Calculated properties

- barium zirconium tantalum oxide (Ba₂ZrTaO₆) [Fm3̄m]: SevenNet-l3i5 (machine-learned potential) heat of formation -3.05 eV/atom
- strontium palladium lithium arsenide (Sr₂PdLiAs₂) [Pmmn]: DFT (r2SCAN) (remark: doubtful: it includes the strain energy of another functional's geometry) total-energy difference E − E(ordered Amm2) 16.88 meV/atom